Simulation summary

## MnPdP in P-62m, hexagonal
HSE06 results
remark: not the ground state
magnetic moment per atom: 1.4 μ_B/atom

## L12 Fe3Ge, 120° spin configuration
LDA results
magnetic moment per atom: 0.0 μ_B/atom
measured: Fe3Ge (cubic, Pm-3m): saturation moment per atom 1.65 μB

## InMnOSe in P4/nmm
HSE06 results
magnetic moment per atom: 0.9 μ_B/atom

## NaFeSb2O6 in R3, rhombohedral
PBEsol results
remark: not the ground state; doubtful: it relaxed to a cell whose proportions differ from the given one's by over 8%
magnetic moment per atom: 0.5 μ_B/atom

## Fe5CoRh2 in I4/mmm
HISS results
magnetic moment per atom: 2.4 μ_B/atom

## AgTlMnTe2 in F222, orthorhombic, under 1.5 GPa pressure
PBEsol results
magnetic moment per atom: 0.0 μ_B/atom

## MnFe3PtCo in Pmm2, orthorhombic
PBEsol results
remark: doubtful
magnetic moment per atom: 1.0 μ_B/atom

## MnCoNbSi2 in I-4m2, tetragonal
PBEsol results
remark: not the ground state
magnetic moment per atom: 0.5 μ_B/atom

## TiOsFeAl in F-43m, cubic, (001) in-plane biaxial strain of +3.6%
LDA results
magnetic moment per atom: 0.2 μ_B/atom

## TiCo4Ir in F-43m
PBEsol results
magnetic moment per atom: 1.0 μ_B/atom

## PdCo3Ni3 in R3m
r2SCAN results
magnetic moment per atom: 1.2 μ_B/atom

## CrCo2Ge in P4/mmm, tetragonal
PBEsol+SOC results
magnetic moment per atom: 1.0 μ_B/atom